First-principles data

| crystal | space group | system | functional | defect formation energy [eV] |
|---|---|---|---|---|
| BaPdF$_{4}$ (barium palladium fluoride) | I4/mcm | neutral Ba vacancy, vs. pure elements, 24 atoms/cell | MACE-MPA-0 (machine-learned potential) | 9.55 |